Simulation summary

Calculations on IrCu2Ga7 (#128) with r2SCAN yield a shear modulus G of 55 GPa and an elastic modulus of 142 GPa.
With r²SCAN+rVV10, we obtain for zinc-blende ZnS (F-43m) a calculated bandgap energy of 2.7 eV. As measured, it has a band gap of 3.68 eV (zincblende, 300 K).
Calculations on GaTa4Te4Se4 (#216) with r²SCAN, from the Fermi surface yield a mean plasma energy ħω_p of 0.55 eV.
With r²SCAN+U, we obtain for Ni11NbO8(BO3)4 (#6) a B_0 of 171 GPa.
With TASK, we obtain for Zn2SnSiAs4 (#82) a TASK-calculated energy separation between the lowest direct gap and the fundamental gap of 0.03 eV.
Calculations on ZnBeO2 (I-42d) with r2SCAN yield an electronic part of the relative permittivity at the r²SCAN level of 3.58.
Calculations on Fe7Co4Ga (P-1) with r2SCAN yield a shear modulus G of 98 GPa and an elastic modulus of 249 GPa.
With Boltzmann equation in r²SCAN, we obtain for Ca2NdTaO6 (#7) a wave-like tunneling fraction of the lattice thermal conductivity at room temperature from the Boltzmann transport equation with r2SCAN of 30.87 %, a κ_L anisotropy (max/min) at room temperature from the r²SCAN phonon BTE of 1.10, a κ_lat along the lowest-conductivity axis (T = 300 K, BTE, r²SCAN) of 1.73 W/(m K), a ⟨Γ/ω⟩ (phonon BTE, r2SCAN, 300 K) of 4.48 % and a lattice thermal conductivity (κ_xx + κ_yy + κ_zz)/3 at room temperature in r2SCAN of 1.83 W/(m K).
Calculations on PuRh2Si2 (#139) with r2SCAN yield a heat of formation of -1.1 eV atom⁻¹.
With r2SCAN, we obtain for Rh2NbGa (I4/mmm) a heat of formation of -0.7 eV atom⁻¹.
Calculations on G-phase Ti6Co7Al16(210) with r2SCAN yield a surface energy γ of 2.1 J/m^2.
Calculations on CaTa4VO12 (#1) with r²SCAN+U yield a shear modulus G of 77 GPa and an elastic modulus of 191 GPa.
With AMSET without the carriers' screening of phonons (r²SCAN's bands fitted to HSE06's, with spin-orbit coupling), we obtain for AlSiP (#160) a μ_e (AMSET, 600 K) of 176 cm² V⁻¹ s⁻¹, a thermoelectric power from AMSET for 10¹⁹ electrons/cm³ at 600 K of -437 uV/K, an AMSET electron mobility along the second-best axis at 600 K of 242 cm² V⁻¹ s⁻¹, a 1/τ_POP (electrons, pure crystal, 600 K) of 18.2 per ps, a polar optical phonon (POP) fraction of intrinsic electron scattering at 600 K of 66 % and an electrical conductivity σ calculated with AMSET for 10¹⁹ cm⁻³ electron doping at 600 K of 147 S/cm.
Calculations on Hf4C3 (#12) (wavelength: 633, thickness: 10) with r2SCAN yield an average C_abs/V of a small sphere in water (λ = 400–700 nm) of 15.2 μm² per μm³, an average C_abs/V of a small sphere in water (λ = 700–1350 nm) of 7.0 μm² per μm³ and a mean imaginary relative permittivity ε″ due to interband transitions in the 800–2500 nm range of 21.4.
Calculations on Na2MgSnS4 (#10) with r²SCAN+rVV10 yield a B_0 of 54 GPa.
With r²SCAN, from the Fermi surface, we obtain for Pd6Au3In (#11) a mean plasma energy ħω_p of 4.47 eV.
With HSE06, we obtain for CuGa2AsTe2 (I-4m2) a calculated smallest direct gap of 0.87 eV and a calculated band gap including spin-orbit coupling of 0.68 eV.
Calculations on zinc-blende beryllium monosulfide (#216) with a fit to the RPA's screening (on r²SCAN's bands) yield a screening wavenumber of 1.33 Å⁻¹.
With r2SCAN, we obtain for YZr3Ir2(010) (#26) a surface energy γ of 1.4 J/m^2.
Calculations on Co3Ni8 (#12) with r²SCAN, with independent particles yield a 193 nm k value of the film of 1.89, an index of refraction of the film at 193 nm of 1.66 and a film thickness required to reach an optical density of 3 at 193 nm of 57 nm.
Calculations on Cu2MgSiTe4 (#121) with Boltzmann equation in r²SCAN+rVV10 yield a wave-like tunneling fraction of the lattice thermal conductivity at room temperature from the Boltzmann transport equation with r2SCAN of 1.12 %, a κ_L anisotropy (max/min) at room temperature from the r²SCAN phonon BTE of 1.26, a κ_lat along the lowest-conductivity axis (T = 300 K, BTE, r²SCAN) of 5.19 W/(m K), a ⟨Γ/ω⟩ (phonon BTE, r2SCAN, 300 K) of 1.28 % and a r2SCAN BTE lattice thermal conductivity at room temperature, averaged over x, y and z of 6.07 W/(m K).
With the bands' velocities (r²SCAN, with PBEsol's spin-orbit correction), we obtain for Pd3Pb2Sb (#36) a plasma energy ħω_p calculated with r2SCAN, including any SOC shift of 3.74 eV.
With r²SCAN with the coupling to phonons, we obtain for LaMg4Pd (#63) (spin-orbit: if heavy) a Sommerfeld constant from r2SCAN with any spin-orbit coupling correction included of 14.57 mJ/(mol K²).
Calculations on huntite-type SmAl3(BO3)4 with r²SCAN+rVV10 (remark: 4f moments left out) yield a net magnetization of 0.0 μB per atom.
Calculations on TlAsO2 (Cc) with r²SCAN+rVV10 yield a heat of formation of -1.2 eV atom⁻¹.
Calculations on HfTa3C4 (Pm-3m) with r²SCAN, for the best-conducting or the mean polarisation (remark: above a zero of ε1 at 2.38 eV that is too damped to count) yield a lowest plasmon energy (best-conducting or mean polarization) of 22.99 eV.
Calculations on SrSb3O7 (#62) with r2SCAN yield a B_0 of 43 GPa.
Calculations on Zn3TeSe2 (#9) with DD-r²SCANH with spin-orbit coupling yield a minimum direct energy gap less the fundamental gap with the dielectric-dependent hybrid DD-r²SCANH of 0.00 eV.
Calculations on Zn2VN3 (#36) (spin polarization neglected) with HSE06 yield a volume per atom of 12 Å³/atom.
Calculations on Mn5Ga (#65) with r2SCAN yield a volume per atom of 15 Å³/atom.
Calculations on Al2GeSe (#122) (carriers: holes) with HSE06 yield a smallest principal hole effective mass (HSE06) of 0.57 m_e, a largest eigenvalue of the HSE06 hole effective mass tensor of 0.82 m_e, an assured DOS mass m_d* for holes from HSE06 of 1.54 m_e, a valence-band N_v*K* at the HSE06 level of 6.3, an assured HSE06 complexity factor for holes of 1.9 and a minimum same-k energy spacing between the topmost valence band and the next near the valence band maximum in HSE06 of 0.02 eV.
With isotropic Eliashberg theory in r²SCAN, we obtain for rock-salt scandium monosulphide (spin-orbit: if heavy) a T_c (iso. Eliashberg, r2SCAN, incl. any SOC correction) of 8.2 K.